Ge2ZrTiO8 (Cmm2), on the lattice of Hf2ZrTiO8 | r²SCAN | theoretical energy gap: 1.88 eV